First-principles data

Al5PdZr (P4/mmm, #123) was studied in GGA-PBEsol, where its density of states within about 0.4 eV of the Fermi level equals 0.393 states/eV per atom. Within LDA, TaMgGe (P4/nmm, #129) (remark: doubtful: it includes the strain energy of another functional's geometry) is found to have an energy of formation of -0.28 eV per atom. An O-for-F substitution (O_F) in alpha-cristobalite beryllium fluoride (site fraction 1/16) was studied in r²SCAN, where its lattice constant a equals 4.713 Å, its lattice constant c equals 6.302 Å, its mean distance from the doped site to its 2 nearest neighbours equals 1.610 Å and its change in volume per atom equals 0.286 %. Within PBEsol+DMFT, NiFeMn2Ge2 (Amm2, #38) is found to have a largest lasting moment of a d shell in the paramagnet of 2.662 μB and a largest instantaneous moment of a d shell of 3.038 μB. Within TM, Ni2AuIn2 (P3m1) is found to have a density of states within about 0.4 eV of the Fermi level of 0.572 states/eV per atom. Within BEEF-vdW, a neutral Ni vacancy (next to 8 Mn and 4 Ni) in Mn5PtNi6 (Pmmm) (24-atom cell, from the pure elements) (remark: doubtful: it includes the strain energy of another functional's geometry) is found to have a defect formation energy of 1.59 eV. Within LDA, RhZrAs (Pnma, #62) (remark: doubtful: it includes the strain energy of another functional's geometry) is found to have an energy of formation of -1.12 eV per atom. Within GGA-PBEsol, the CuSbSe(010) surface (Pnma, #62) (10.2 Å thick film) is found to have a surface energy of 0.44 J/m². The (11-20) surface of NiTeS2 (R-3m) (6.8 Å film) was studied in r²SCAN, where its mean distance to the nearest neighbour equals 2.300 Å, its distance between the film's outermost nuclei equals 5.099 Å and its shortest distance between two atoms equals 2.150 Å. Hf6In2S (Fm-3m) was studied in PET-OMAD-S+D3(BJ) (machine-learned potential), where its volume equals 20.3 Å³ per atom. Within HSE, Zn6CdMgSe8 (P-4m2, #115) is found to have a calculated widest gap near the Fermi level of 2.361 eV and a calculated gap between filled and empty levels of 2.361 eV. Within r²SCAN+D3(BJ), a Te-for-Br substitution (Te_Br) in C2NH8Br (P21/m, #11) (site fraction 1/4) is found to have a calculated widest gap near the Fermi level of 3.542 eV and a calculated gap between filled and empty levels of 0.659 eV. the Ca4Sr2Ba(11-20) surface (P3m1, #156) (10.0 Å thick film) was studied in HISS, where its work function equals 2.64 eV. Within r²SCAN, Sr2TaNb4O9 (P4/mmm) is found to have a lattice constant a of 4.147 Å and a lattice constant c of 12.05 Å. Within HISS, the RhNb2(101) surface (I4/mcm, #140) (6.0 Å thick film) is found to have a calculated band gap of 0.00 eV. Within HISS, the RuSeTe(001) surface (P213, #198) (6.2 Å thick film) is found to have an ionization potential of 5.81 eV.